Computed values

Crystal & Space group & Case & Theory & Remark & Result \\
\hline
Ba2Ga3Si & P-6m2 & - & optPBE-vdW & - & formation enthalpy -0.5 eV per atom \\
InAl2NP2 & I-4m2 & - & TASK & - & calculated smallest direct gap 1.134 eV \\
Zr2N & I4_1/amd, No. 141 & - & r2SCAN & - & electronic density of states near the Fermi level (within about 0.2 eV) 0.400 states/eV per atom \\
YPdAgGe2 & I-4m2 & - & HSE06 & without LO-TO splitting & highest phonon wavenumber at q = 0 (without LO–TO splitting) 279 cm^-1 \\
Cu2InGaSe2S2 & Fmm2 & -0.75% uniaxial strain along [010] & SevenNet-0 (machine-learned potential) & - & volume 22 Å³ per atom \\
MoNi3Zn2 & P4/mmm, No. 123 & - & AM05 & - & formation enthalpy -0.2 eV per atom \\
TaMoCuPt & Pmmm, No. 47 & - & MACE-MPA-0 (machine-learned potential) & - & bulk modulus B 249 GPa \\
V2CuGa & P4/mmm, No. 123 & - & PET-OMat-S (machine-learned potential) & - & G_VRH 60.61 GPa; Hill Young's modulus EH 158.7 GPa; elastic constant C11 165.6 GPa; elastic constant C12 133.5 GPa; elastic constant C13 112.4 GPa; elastic constant C33 202.7 GPa \\